Computed values

Compound  Symmetry  Method  Remark  Theoretical band gap E_g [eV]
Co7Ir  No. 123  HSE06  doubtful: the cell isn't fully relaxed  0.00